DFT results

r2SCAN+rVV10 gives a short-circuited metal-insulator-metal stack (metal: Mo(110), insulator: wurtzite Al$_{0.67}$Sc$_{0.33}$N(0001)) (8 cation planes thick, ordered alloy with zigzag chains of the rarer cation, bcc Mo strained to fit the film, single domain, with 1/3 F added for each outermost cation at its top interface, polarized toward the top interface, at the interface that the polarization points toward) (remark: not checked against measurements) a maximum N–cation rumpling at the film's termination (positive for N outward) of -0.35 Å.